Task: estimate the AM05 result for iron substituting for aluminum (site 5 of 7) in WAl4 in P1, triclinic (1 out of 24).
Answer: density of states within about 0.4 eV of the Fermi energy 0.394 states/eV per atom, spin polarization P close to the Fermi level -5.39 %, total spin magnetic moment of the cell 2.853 μ_B and largest local magnetic moment (spin contribution) 2.311 μ_B

Q: What does HSE give for a neutral missing boron atom in neptunium diboride (NpB2) in P6/mmm, hexagonal (24-atom host supercell)?
A: The density of states within about 0.4 eV of the Fermi energy is 0.345 states/eV per atom, the total spin magnetic moment of the cell is 0.000 μ_B and the largest local magnetic moment (spin contribution) is 2.742 μ_B.

Task: estimate the r²SCAN result for NbRhNi in Amm2, orthorhombic.
Answer: density of states within about 0.4 eV of the Fermi energy 0.666 states/eV per atom

Task: estimate the r²SCAN result for vanadium substituting for hafnium in Hf2Zr3TiN6 in C2/m, monoclinic (1 out of 6).
Answer: density of states within about 0.4 eV of the Fermi energy 0.350 states/eV per atom, spin polarization P close to the Fermi level -3.79 % and largest local magnetic moment (spin contribution) 1.800 μ_B

Task: estimate the rev-vdW-DF2 result for Ta4Se7S in Cm.
Answer: density of states within about 0.4 eV of the Fermi energy 0.512 states/eV per atom

Task: estimate the r²SCAN result for Li substituting for Ga (site 2 of 3) in Ba2In3Ga4Sn in C222 (1 in 12).
Answer: density of states within about 0.4 eV of the Fermi energy 0.299 states/eV per atom

Q: What does GGA-PBEsol give for Mn3ZnC2 in P63/mmc?
A: The density of states within about 0.4 eV of the Fermi energy is 0.584 states/eV per atom, the spin polarization P close to the Fermi level is -13.36 % and the largest local magnetic moment (spin contribution) is 1.906 μ_B.

Q: What does r²SCAN give for V8Co3Pd9 in Cm, monoclinic (remark: doubtful)?
A: The density of states within about 0.4 eV of the Fermi energy is 0.844 states/eV per atom, the spin polarization P close to the Fermi level is 6.18 % and the largest local magnetic moment (spin contribution) is 1.499 μ_B.

Q: What does HSE12 give for a neutral sulfur self-interstitial in Y5S7 in C2/m, monoclinic (36-atom host supercell)?
A: The density of states within about 0.4 eV of the Fermi energy is 0.081 states/eV per atom.

Task: estimate the AM05 result for a neutral missing titanium atom (next to 6 Al and 6 Ti) in Ti2Al in P-62m, hexagonal (36-atom host supercell).
Answer: density of states within about 0.4 eV of the Fermi energy 0.973 states/eV per atom

Task: estimate the OFR2 result for Pd2Se3 in R-3c, rhombohedral.
Answer: density of states within about 0.4 eV of the Fermi energy 0.520 states/eV per atom

Q: What does GGA-PBEsol give for TiTaNbRh in P4mm?
A: The density of states within about 0.4 eV of the Fermi energy is 0.802 states/eV per atom.

Q: What does optB86b-vdW give for bismuth substituting for tantalum in Cs2TaClBr5 in I4mm, tetragonal (1 out of 4)?
A: The density of states within about 0.4 eV of the Fermi energy is 0.623 states/eV per atom.

Q: What does r²SCAN+SOC give for palladium substituting for gold (site 2 of 2) in ScRhAu2 in I-4m2, tetragonal (1 out of 16)?
A: The density of states within about 0.4 eV of the Fermi energy is 0.481 states/eV per atom.

Q: What does mTASK give for Ta3Nb5C4 in P3m1, trigonal?
A: The density of states within about 0.4 eV of the Fermi energy is 0.276 states/eV per atom.

Q: What does OFR2 give for a neutral missing rhodium atom in YZnRhGe2 in I-4m2, tetragonal (25-atom host supercell)?
A: The density of states within about 0.4 eV of the Fermi energy is 0.384 states/eV per atom.

Task: estimate the GGA-PBEsol result for MgWRh6 in P4/mmm, tetragonal.
Answer: density of states within about 0.4 eV of the Fermi energy 0.847 states/eV per atom

Task: estimate the r²SCAN+rVV10 result for a neutral O interstitial in Cr in Im-3m (32-atom cell).
Answer: density of states within about 0.4 eV of the Fermi energy 0.729 states/eV per atom

Task: estimate the r²SCAN+D3(BJ) result for a neutral hydrogen interstitial defect in TaPtTe5 in Cmcm, orthorhombic (42-atom host supercell).
Answer: density of states within about 0.4 eV of the Fermi energy 0.250 states/eV per atom

Task: estimate the HSE03 result for TaZn7 in Fm-3m, cubic.
Answer: density of states within about 0.4 eV of the Fermi energy 0.261 states/eV per atom

Task: estimate the DFT-LDA result for Mg15Sc in P-6m2, hexagonal.
Answer: density of states within about 0.4 eV of the Fermi energy 0.511 states/eV per atom

Q: What does HSE give for MgCu6Zn6 in P6/mmm, hexagonal?
A: The density of states within about 0.4 eV of the Fermi energy is 0.226 states/eV per atom.

Task: estimate the TM result for phosphorus substituting for oxygen (next to 2 Ru) in Ba2TiRuO6 in P4/mmm, tetragonal (1 out of 18).
Answer: density of states within about 0.4 eV of the Fermi energy 0.277 states/eV per atom

Q: What does HSE give for a neutral Nb-on-Mg antisite in MgNbPt2 in P4/mmm (32-atom cell)?
A: The density of states within about 0.4 eV of the Fermi energy is 0.414 states/eV per atom.

Q: What does GGA-PBEsol give for BaMg2AuAg in I4mm, tetragonal?
A: The density of states within about 0.4 eV of the Fermi energy is 0.521 states/eV per atom.

Task: estimate the BLYP result for La2CuGa4Al3 in C222, orthorhombic.
Answer: density of states within about 0.4 eV of the Fermi energy 0.332 states/eV per atom

Task: estimate the MS-PBEl result for bismuth substituting for nickel in Cu3Au-type PtNi3 (1 out of 24).
Answer: density of states within about 0.4 eV of the Fermi energy 1.059 states/eV per atom, spin polarization P close to the Fermi level -62.62 % and largest local magnetic moment (spin contribution) 0.935 μ_B

Task: estimate the optB88-vdW result for Nb6Cu7 in R-3m, rhombohedral.
Answer: density of states within about 0.4 eV of the Fermi energy 0.984 states/eV per atom

Q: What does HSE give for Ca2Cu4GeAs3 in C222?
A: The density of states within about 0.4 eV of the Fermi energy is 0.212 states/eV per atom.

Q: What does r²SCAN+rVV10 give for Hf substituting for Co in Co in Fm-3m (6.25% Hf)?
A: The density of states within about 0.4 eV of the Fermi energy is 0.732 states/eV per atom, the spin polarization P close to the Fermi level is -65.06 %, the total spin magnetic moment of the cell is 25.78 μ_B and the largest local magnetic moment (spin contribution) is 2.024 μ_B.

Task: estimate the HSEsol result for a neutral Co-on-Ru antisite in MgRuCoSi in F-43m (32-atom cell).
Answer: density of states within about 0.4 eV of the Fermi energy 0.225 states/eV per atom

Task: estimate the HISS result for Si substituting for Ge in MnFeGe in Pnma (25% Si).
Answer: density of states within about 0.4 eV of the Fermi energy 0.279 states/eV per atom, spin polarization P close to the Fermi level -5.59 %, total spin magnetic moment of the cell 22.89 μ_B and largest local magnetic moment (spin contribution) 3.777 μ_B